Calculated properties

## the gas-phase addition WOCl4 + SiH4 → WH(SiH3O)Cl4
ωB97X-D3(BJ) results
activation entropy ΔS‡ at 298 K and 1 bar for the singlet pathway from isolated reactants: -140.8 J/(mol K)
ZPE(TS) − ΣZPE(isolated reactants) for the singlet path: 8.3 kJ/mol